When Sc₅Bi₄Se in I4/mmm, no. 139 is calculated with r2SCAN, the ΔEf is -1.00 eV atom⁻¹.

When Nb₃C₂ in R-3m, no. 166 is calculated with r2SCAN+rVV10, the net spin moment is 0.00 μ_B/atom.

When HfAs in Fm-3m, no. 225 is calculated with r2SCAN, the ΔEf is -1.06 eV atom⁻¹.

We ran phonons alone in r2SCAN, at 300 K on Zr₂Mo₂C₃ in C2/m, no. 12 and found that its electron λ_mfp(300 K) is 5.2 nm and its phonon contribution to the electrical resistivity at 300 K is 31.83 micro-ohm cm.

When Ba6Bi6O17 in Immm is calculated with Meep, on r2SCAN, the ER of the wire-grid polarizer (WGP) at 365 nm is 5.5 dB and the wire-grid polarizer transmittance at 365 nm is 76 %.

We ran perturbation theory (r2SCAN) on AgAlSeS in Cc, no. 9 and found that its ε∞ (AMSET input) is 5.7.

We ran r2SCAN on NiNb3Se6 in P6322 and found that its maximum atomic magnetic moment μ_max is 1.14 μB, its magnetization is 0.00 T, its absolute DOS spin polarization at EF is 0.00 % and its lowest energy among non-FM spin configurations, referenced to FM is -17 meV per magnetic atom.

When CoRu₇ in P-6m2, no. 187 is calculated with r2SCAN, the maximum atomic magnetic moment μ_max is 1.44 μB, the magnetization is 0.00 T, the absolute DOS spin polarization at EF is 0.00 % and the lowest energy among non-FM spin configurations, referenced to FM is -39 meV per magnetic atom.